Calculated properties

Measurements on unstrained Fe0.5Ni0.5 (alloy, Fm-3m) find an ordered moment of 2.6 μB (for Fe, neutron diffraction and magnetometry). PBE gives NiFe (R-3m) (-0.8% biaxial strain in the (0001) plane) a density of states within about 0.2 eV of the Fermi level of 0.884 states/eV per atom, a mean Fermi velocity of 3.497 10⁵ m/s, a spin polarisation near the Fermi level of -58.78 %, a largest spin moment on one atom of 2.507 μB and a mean in-plane stress, positive in tension of -2.925 GPa. RPBE gives V2CO (P4/mmm) (on the lattice of V2CN) a density of states within about 0.2 eV of the Fermi level of 0.782 states/eV per atom, a mean Fermi velocity of 3.223 10⁵ m/s, a spin polarisation near the Fermi level of 15.15 % and a largest spin moment on one atom of 1.123 μB. optB88-vdW predicts that WTaS2Se2 (P-6m2) has a density of states within about 0.2 eV of the Fermi level of 0.437 states/eV per atom. PBE predicts that Ca2TiNbO6 (P4/mmm) (on the lattice of Sr2TiNbO6) has a density of states within about 0.2 eV of the Fermi level of 0.219 states/eV per atom. vdW-DF gives PbGe2SnTe5 (P3m1) (at 2 GPa) (remark: doubtful) a density of states within about 0.2 eV of the Fermi level of 0.496 states/eV per atom. PBEsol predicts that W2MoGeSi5 (Cm) (+1% biaxial strain in the (001) plane) has a density of states within about 0.2 eV of the Fermi level of 0.108 states/eV per atom, an energy relative to the unstrained cell of 4.620 meV/atom and a mean in-plane stress, positive in tension of 5.354 GPa. rev-vdW-DF2 gives a sheet of PtS a density of states within about 0.2 eV of the Fermi level of 0.555 states/eV per atom. LAK gives TlGaBi2 (P4/mmm) a density of states within about 0.2 eV of the Fermi level of 0.479 states/eV per atom.